DFT results

At the r2SCAN+rVV10//rev-vdW-DF2 level, the cyclo-CH(CH3)CH2CH2CH2CH2 adsorption structure on Rh(100) (remark: the same calculation in rev-vdW-DF2 missed its lab check on binding energies) shows a harmonic-oscillator adsorption free energy at 10 Pa, 200 °C of 0.20 eV, a harmonic-oscillator adsorption free energy at 10 Pa, 300 °C of 0.45 eV and a harmonic-oscillator adsorption free energy at 10 Pa, 400 °C of 0.70 eV.